Simulation summary

## bare Cu(111), N atom (bonded to 3 H, and to Cu of the surface) of intact adsorbed NH3, coverage 1.14 per nm²
r2SCAN+rVV10 results
smallest bonded N–H distance: 1.01 angstrom
max. N-H bond distance: 1.02 angstrom
N(adsorbate)-Cu(surface) bond distance: 2.08 angstrom
z coordinate relative to the highest non-hydrogen atom of the slab without adsorbate: 2.2 angstrom

## hydroxylated monoclinic ZrO2(-111) with 4.5 bridging OH/nm², reaction (O)2Zr(C5H5)(NMe2)* + H2O → (O)2Zr(C5H5)(OH)* + HNMe2 (co-reactant's ligand exchange; following O-H* + ZrCp(NMe2)3 → O-Zr(C5H5)(NMe2)2* + HNMe2 and then O-H* + O-Zr(C5H5)(NMe2)2* → (O)2Zr(C5H5)(NMe2)* + HNMe2; the grafted Zr is bonded to three O of the surface), 1.33 nm² cell
rev-vdW-DF2//r2SCAN+rVV10 results
remark: not checked against measurements
adsorption energy of the reactant before it reacts (negative values mean binding): -1.00 eV
net reaction energy including product desorption, from separated reactants to separated products: -0.37 eV
reaction energy at the most stable site found, from separated reactants to separated products: -0.63 eV
reaction energy to the adsorbed product state, referenced to the separated reactants, before desorption: -1.55 eV
desorption energy of the gas-phase product: 1.17 eV

## an extra Y atom in amorphous Si3N4, charge 0, mean over cells' lowest sites
r2SCAN+rVV10 on r2SCAN geometries results
remark: not checked against measurements; a learned potential made the glass; the guest binds to a flaw of the glass in some cells; an electronic state is unsure; charge or spin leaves the guest in some cells
solution energy referenced to bulk Y: -1.46 eV
solution energy relative to a free Y atom: -5.80 eV

## interstitial vanadium inside the layer in free-standing monolayer 2H-MoTe2
r2SCAN+rVV10 + SOC results
remark: such values missed their lab check
(+/0) charge transition level above the VBM: 0.44 eV
(+/0) charge transition level below the CBM: 0.59 eV
(+1/0) charge transition level relative to the vacuum level: -4.50 eV
(0/-) charge transition level above the VBM: 1.19 eV
(0/-) charge transition level below the CBM: -0.16 eV
(0/-1) charge transition level relative to the vacuum level: -3.75 eV

## pair of neutral Lu and Os atoms in vacuum, lowest electronic state found, head-on collision, by centre-of-mass energy
scalar-relativistic CCSD(T) results
remark: not checked against measurements
closest-approach distance at 300 eV: 0.973 angstrom

## amorphous SiO2 film surface with an areal OH density of 4.1/nm², tricarbonyl(1,3-cyclohexadiene)ruthenium adsorbed on a full inhibitor layer of trimethoxy(propyl)silane (bound by Si(nPr)(OMe)3 + H* → SiC5H13O2* + CH4O; 2.8 per nm²), less one molecule per cell,, 1.45 nm² cell
optB88-vdW//r2SCAN+rVV10 results
remark: not checked against measurements; one patch of a glass that a learned potential made; the slab has a lower form
molecular adsorption energy (negative if bound): -0.98 eV

## the aqueous cleavage of the Si-C bond of Si(OSiH3)(OH)2-CH3 (a cluster model of a low-k organosilicate) by F⁻, 3 further explicit waters, etchant at 1 mol/L, associative path
ωB97M-V/SMD//B3LYP-D4 results
remark: this method missed its lab check
electronic energy of the reactant complex relative to the isolated reactants: -60.6 kJ mol⁻¹
electronic energy ΔE of the first TS (formation of the silicon-fluorine bond) with the isolated reactants as zero: -22.9 kJ mol⁻¹
E_elec rel. to isolated reactants (INT, adduct): -39.4 kJ mol⁻¹
electronic energy ΔEel of the second TS (H transfer with rupture of the Si–C bond) referenced to the infinitely separated reactants: 102.2 kJ mol⁻¹
electronic energy of the product complex relative to the isolated reactants: -124.4 kJ mol⁻¹

## HBr on Mo(110)
r2SCAN+rVV10//rev-vdW-DF2 results
remark: the same calculation in rev-vdW-DF2 missed its lab check on binding energies
Gibbs adsorption energy within the harmonic approximation at 200 °C and 10 Pa: 0.47 eV
Gibbs adsorption energy within the harmonic approximation at 300 °C and 10 Pa: 0.68 eV
Gibbs adsorption energy within the harmonic approximation at 400 °C and 10 Pa: 0.90 eV

## β-Ga2O3 in C2/m, nickel-for-gallium substitution (NiGa), on the Ga site with 6 O neighbours at a mean 2.00 Å, net spin 0 μB at charge +1 and 1 μB at charge 0
r²SCAN results
remark: this method missed its lab check
(+/0) charge transition level above the VBM: 0.78 eV
(+/0) charge transition level below the CBM: 2.24 eV

## glassy In2O3, O atom (neighbours In at 2.03 Å (which has 4 O), In at 2.08 Å (6 O), In at 2.09 Å (5 O); 2.72 Å from the defect) at an O vacancy holding one H (charge +1; as H on metal; the missing O was bonded to 4 In; nearest metals In at 2.0 Å, In at 2.1 Å, In at 2.4 Å, In at 2.4 Å and In at 3.7 Å)
r²SCAN results
remark: such values missed their lab check; a learned potential made the glass
¹⁷O quadrupolar coupling constant C_Q: 4.86 MHz
quadrupolar asymmetry parameter ηQ: 0.56

## aqueous [Cd(C6H5O7)(H2O)5]⁻, capped trigonal prismatic, singlet, ligand bound by 1 alcohol OH and 1 carboxyl O, protonated at coordinated alcohol O; ligand, in any protonation state: citrate
ωB97M-V/SMD//B3LYP-D4 with no outer waters results
Cd charge in Knizia's intrinsic atomic orbital scheme: 1.59 e
intrinsic atomic orbital charge on the citrate ligand: -2.65 e
IAO charge per coordinated H2O (avg.): 0.01 e
intrinsic atomic orbital (IAO) charge of the most positive hydrogen: 0.427 e

## the gas-phase abstraction CuI + SiH3 → Cu + SiH3I
transition-state theory with Eckart tunneling on ωB97M-V//ωB97X-D3(BJ) results
remark: not checked against measurements; overstated, as the saddle lies below the reactants
log₁₀[k∞(100 °C)/(cm³ molec⁻¹ s⁻¹)]: -9.4
log₁₀[k∞(200 °C)/(cm³ molec⁻¹ s⁻¹)]: -9.4
log₁₀[k∞(300 °C)/(cm³ molec⁻¹ s⁻¹)]: -9.6
log₁₀[k∞(400 °C)/(cm³ molec⁻¹ s⁻¹)]: -9.9